Simulation summary

Within r2SCAN+rVV10, orthorhombic Y3GaS6 (Cmc2_1, #36) is found to have a ΔE_f of -2.04 eV atom⁻¹.
Within r2SCAN+D4, trigonal CdSb2 (P-3m1, #164) is found to have a ΔE_f of 0.05 eV atom⁻¹.